Q: What does r2SCAN give for SrMgPt₂Ge₂ (No. 164) (remark: metallic, and in good metals electrons carry most of the heat)?
A: The bulk-to-shear modulus ratio is 2.41, the P-wave velocity VP is 3.96 km s⁻¹, the shear wave velocity is 2.05 km s⁻¹, the average elastic wave velocity vm is 2.29 km s⁻¹, the θ_Debye is 251 K and the κph,min is 0.61 W/m·K.